{"formula": "one N2 molecule on free-standing monolayer h-BN with a ten-atom hole (two fused rings) whose 8 rim atoms each carry one H", "case": "the relaxed defect's two sides differ, and one is called the upper", "xc": "rev-vdW-DF2 on r2SCAN+rVV10 geometries", "remark": "r2SCAN+rVV10 missed its lab check on the few such cases measured; partly strain, at r2SCAN+rVV10's lattice constant", "energy relative to the free gas (at the transition state for passing through) [eV]": 0.151, "barrier to pass through the sheet from its physisorption well on the upper side [eV]": 0.26}